DFT results

Task: estimate the PET-MAD-S 1.6 (machine-learned potential) result for Co6Nb7 (space group R-3m) (+0.5% uniaxial strain along [0001]).
Answer: volume 14.3 Å³ per atom